Computed values

Q: What does r²SCAN+rVV10 give for 1,5-cyclooctadiene adsorbed on α-cristobalite SiO2(101) with 4.9 single silanols per nm² (coverage 0.61 per nm², intact)?
A: The shortest nonbonded C···H distance between adsorbate C and surface H is 2.20 Å.